Computed values

Calculations on La$_{11}$Ag$_{9}$Au$_{4}$ (#65) with DFT (r2SCAN) yield an E$_{form}$ of -0.45 eV/atom.